Calculated properties

## monoclinic HfO2 (space group P21/c), Fe on Hf's site, net spin 6 μB at charge +2 and 5 μB at charge +1
HSE06 results
remark: the same atoms are lower as another defect; the spin is unsure; from an extrapolated curve; such values missed their lab check
relaxation energy in charge state +2, from the equilibrium geometry of charge state +1: 0.99 eV
S (q = +2, from the q = +1 geometry): 30